Computed values

| crystal | symmetry | method | spectral width of the hyperbolic regime [eV] | average interband ε₂ between 800 and 2500 nm |
|---|---|---|---|---|
| ZrNbMo2 | P4/mmm | r2SCAN | 0.00 | 40 |
| BiPd2Te2 | P6_3/mmc | r2SCAN+rVV10 | 0.00 | 54 |